Calculated properties

According to r2SCAN+rVV10, triclinic C12H10ClFN2O2 in #2 has an EFG Vzz (Cl) of 35.2 ×10²¹ V/m², an EFG asymmetry parameter η at the Cl site of 0.18, a modulus of the chlorine nuclear quadrupole coupling e²Qq/h of 69.5 MHz, a highest zero-field quadrupole resonance frequency of the Cl nuclei of 34.9 MHz, an EFG Vzz (F) of 27.3 ×10²¹ V/m² and an EFG asymmetry parameter η at the F site of 0.17.
According to r2SCAN+U, Na2USnCl8 in P2/m has a magnetic moment at the U site of 1.87 Bohr magnetons.
According to r2SCAN meta-GGA, monoclinic Co-Ir compound Co5Ir2 in #12 has a bulk modulus of 226 GPa.
According to r2SCAN meta-GGA, monoclinic hafnium zirconium nitride Hf3ZrN in #8 has a bare plasma frequency ωpl of 1.44 eV, a vF,rms of 2.39 ×10⁵ m/s, a ρ0λ product of 62.4 ×10⁻¹⁶ Ω m², a minimum plasma frequency of 1.03 eV, a maximum Drude plasma frequency of 1.94 eV and a ρ × λ (best axis) of 37.9 ×10⁻¹⁶ Ω m².
At the r2SCAN meta-GGA level, monoclinic lanthanum yttrium phosphide LaY5P6 in #12 shows a density of states at the Fermi energy of 0.067 per eV per atom.
At the r2SCAN+U level, tetragonal Rb2USCl5 in #107 shows an EFG Vzz (Rb) of -1.60 ×10²¹ V/m², an EFG asymmetry parameter η at the Rb site of 0.05, a modulus of the rubidium nuclear quadrupole coupling e²Qq/h of 5.17 MHz, a highest zero-field quadrupole resonance frequency of the Rb nuclei of 2.58 MHz, an EFG Vzz (S) of -0.62 ×10²¹ V/m² and an EFG asymmetry parameter η at the S site of 0.00.
According to r2SCAN meta-GGA, tetragonal Rh-Zn-Al compound Rh4ZnAl5 in #123 has an average Bader volume of Rh of 22.1 Å^3, an average Bader volume of Zn of 17.3 Å^3 and an average Bader volume of Al of 5.9 Å^3.
According to r2SCAN+rVV10, GaHI4 in P-1 has an EFG Vzz (Ga) of -5.54 ×10²¹ V/m², an EFG asymmetry parameter η at the Ga site of 0.83, a modulus of the gallium nuclear quadrupole coupling e²Qq/h of 22.9 MHz, a highest zero-field quadrupole resonance frequency of the Ga nuclei of 12.7 MHz, an EFG Vzz (H) of 0.46 ×10²¹ V/m² and an EFG asymmetry parameter η at the H site of 0.06.